Simulation summary

Crystal & Symmetry & Method & Result & lab value \\
\hline
NaMgSb & Pnma & a calculation of effective masses (r²SCAN on HSE06+D3's structure, without spin-orbit coupling) & avg. mh* 0.49 mₑ; m*_DOS,e 1.57 mₑ; effective electron mass mn* in the direction of lowest mass 0.38 mₑ; electron effective mass in the heaviest direction 0.70 mₑ; energy of the next band above the CBM at the same k-point, relative to the CBM 0.00 eV; DOS effective mass md* for holes 1.01 mₑ & - \\
CaY3Si & Pm-3m & PBE & density ρ 3.25 g/cm^3; ΔE vs. competing phases 270 meV per atom; cohesive energy 3.92 eV per atom; DOS(EF) 1.91 per eV per atom & - \\
MgIn2S4 (magnesium indium sulfide) & I-4 & r2SCAN & density ρ 3.54 g/cm^3 & MgIn2S4 (spinel, Fd-3m): density 4.132 g/cm³ (X-ray density) \\
LiZn4AsSe3 & P63mc & HSE06+D3 & cell volume per atom 20.4 A^3/atom & - \\